{"compound": "FeVO4", "space_group": "Cc", "system": "transition: Néel", "method": "HSE06 fit to orders, Monte Carlo", "T_N (HSE06, fit to magnetic configurations) [K]": 196, "lab value": "FeVO4 (P-1): Néel temperature 22 K (Mössbauer)"}
{"compound": "Pt3S2", "space_group": "P-3m1", "method": "r2SCAN+rVV10", "net spin moment [μB/atom]": 0.0}